* amorphous ternary oxide containing indium and zinc in a mole ratio of 5 to 1, In atom (bonded to 6 O; 3.20 Å from the defect) at an O vacancy holding two H (charge +2; as one H on metal and a hydroxyl; the missing O was bonded to 4 In and 1 Zn; nearest metals Zn at 2.0 Å, In at 2.3 Å, In at 2.6 Å, In at 2.7 Å and In at 2.8 Å): HSE06 on r2SCAN geometries (remark: such values missed their lab check, which had only other elements; a learned potential made the glass) ¹¹⁵In nuclear quadrupole coupling constant (C_Q) -175 MHz
* low-density a-InGaZnO4 (ρ = 4.75 g/cm³), In atom (bonded to 5 O at 2.01 to 2.42 Å), pristine, quenched model 5: r2SCAN with semicore states (remark: such values missed their lab check, which had only other elements; a learned potential made the glass) ¹¹⁵In nuclear quadrupole coupling constant (C_Q) 304 MHz
* amorphous indium gallium zinc oxide with an atomic ratio of In:Ga:Zn = 1:3:2, In atom (bonded to 5 O; 2.27 Å from the defect) at an O vacancy (charge +2; the missing O was bonded to 1 In and 2 Ga; nearest metals Ga at 2.3 Å, In at 2.3 Å, Ga at 2.8 Å, Ga at 3.2 Å and Ga at 3.2 Å): r2SCAN meta-GGA (remark: such values missed their lab check, which had only other elements; a learned potential made the glass) ¹¹⁵In nuclear quadrupole coupling constant (C_Q) -161 MHz, quadrupolar asymmetry parameter ηQ 0.27
* amorphous In-Ga-Zn oxide (In:Ga:Zn = 3:1:1), In atom (bonded to 6 O at 2.11 to 2.25 Å), defect-free, quenched sample 3: HSE06 on r2SCAN geometries (remark: such values missed their lab check, which had only other elements; a learned potential made the glass) ¹¹⁵In nuclear quadrupole coupling constant (C_Q) -89 MHz
* amorphous ternary oxide containing indium and gallium in a mole ratio of 3 to 1, In atom (bonded to 5 O; 3.00 Å from the defect) at interstitial H (charge -1; as H on metal; nearest metals In at 1.8 Å, In at 2.0 Å, Ga at 2.8 Å, In at 3.0 Å and Ga at 3.7 Å): r2SCAN meta-GGA (remark: such values missed their lab check, which had only other elements; a learned potential made the glass; usually not the lowest form at this charge) ¹¹⁵In nuclear quadrupole coupling constant (C_Q) 305 MHz, quadrupolar asymmetry parameter ηQ 0.65
* amorphous indium gallium zinc oxide with an atomic ratio of In:Ga:Zn = 2:1:1, In atom (bonded to 5 O; to 6 O without the defect; 2.47 Å from the defect) at an O vacancy holding one H (charge +1; as H on metal; the missing O was bonded to 4 In; nearest metals In at 2.0 Å, In at 2.3 Å, In at 2.5 Å, In at 2.7 Å and In at 3.6 Å): LAK on r2SCAN geometries (remark: such values missed their lab check, which had only other elements; a learned potential made the glass) ¹¹⁵In nuclear quadrupole coupling constant (C_Q) 340 MHz
* amorphous In-Ga-Zn oxide (In:Ga:Zn = 5:1:3), In atom (bonded to 6 O; to 5 O without the defect; 3.31 Å from the defect) at interstitial H (charge -1; as H on metal; nearest metals In at 1.8 Å, In at 2.1 Å, Zn at 2.3 Å, In at 3.2 Å and In at 3.3 Å): HSE06 on r2SCAN geometries (remark: such values missed their lab check, which had only other elements; a learned potential made the glass; usually not the lowest form at this charge; includes a lasting rearrangement of the glass) ¹¹⁵In nuclear quadrupole coupling constant (C_Q) 190 MHz
* amorphous ternary oxide containing indium and zinc in a mole ratio of 2 to 1, In atom (bonded to 6 O; 2.82 Å from the defect) at interstitial H (charge -1; as a hydroxyl; nearest metals Zn at 2.6 Å, In at 2.7 Å, In at 2.8 Å, Zn at 2.9 Å and In at 3.1 Å): r2SCAN meta-GGA (remark: such values missed their lab check, which had only other elements; a learned potential made the glass; it may ionize in a larger cell; metals trap two of the electrons, and in HSE06 such forms are almost never as stable as charge +1; the sign means little, as η is near 1) ¹¹⁵In nuclear quadrupole coupling constant (C_Q) 184 MHz, quadrupolar asymmetry parameter ηQ 0.98